Simulation summary

| crystal | symmetry | case | theory | result |
|---|---|---|---|---|
| HfTi$_3$N$_4$ | C2/m, #12 | (100) biaxial strain, ε = -3% | r2SCAN | a 10.30 Å; b 2.965 Å; lattice parameter c 5.151 Å; density 8.089 g/cm³; average nearest-neighbor distance 2.096 Å; minimum first-shell distance around N 2.071 Å |
| layered LiCoO2 | R-3m | - | PBEsol | frequency of the lowest Γ-point optical mode (negative values denote imaginary frequencies) 247.1 cm-1 |